Cs<sub>6</sub>TeSF<sub>2</sub> (space group Fm-3m) was studied in PBE (remark: doubtful: the cell and its end members may not have kept one structure), where its alloy formation enthalpy from the Pm-3m parent compounds Cs<sub>3</sub>TeF and Cs<sub>3</sub>SF equals 4.977 meV per atom.